Computed values

Task: estimate the DFT (r2SCAN) result for IrN2 (space group P21/c).
Answer: conduction-band effective mass at 11° from the normal to the (001) plane 0.85 m₀, electron mass 11° off the a-axis 1.6 m₀ and m<sub>e</sub>*[010] 9.6 m₀

Task: estimate the r2SCAN+rVV10 result for CsPrZnTe3 (space group Cmcm).
Answer: electron effective mass m<sub>e</sub>* along the a direction 0.24 m₀, electron mass parallel to the c-axis 1.1 m₀ and m<sub>e</sub>*[010] 2.7 m₀

Q: What does DFT (r2SCAN) give for TlPaGeO<sub>5</sub> (space group C2/c)?
A: The conduction-band effective mass at 11° from [101] is 33 m₀.

Q: What does r2SCAN+rVV10 give for Sr<sub>3</sub>P<sub>4</sub> (space group Fdd2)?
A: The electron effective mass m<sub>e</sub>* along the a direction is 0.48 m₀, the m<sub>e</sub>*[010] is 1.0 m₀ and the electron mass parallel to the c-axis is 1.6 m₀.

Task: estimate the r2SCAN+rVV10 result for C<sub>8</sub>H<sub>5</sub>Mn<sub>2</sub>NO<sub>8</sub> (space group P-1).
Answer: electron effective mass m<sub>e</sub>* along the a direction 6.7 m₀

Task: estimate the r2SCAN+rVV10 result for Cs3Tl2NpBr9 (space group P-3m1).
Answer: effective mass of conduction electrons within the a–b plane 12 m₀ and electron mass parallel to the c-axis 29 m₀

Q: What does DFT (r2SCAN) give for BaP2O6 (space group P21/c)?
A: The conduction-band effective mass at 11° from the normal to the (001) plane is 0.49 m₀ and the electron mass transverse to that direction is 0.52 m₀.

Task: estimate the r2SCAN+rVV10 result for C<sub>14</sub>H<sub>8</sub>Ag<sub>2</sub>N<sub>8</sub> (space group P-1).
Answer: electron mass 20° off the c-axis 0.87 m₀, electron mass 15° off the a-axis 2.4 m₀ and electron effective mass at 19° from the normal to the ac plane 3.1 m₀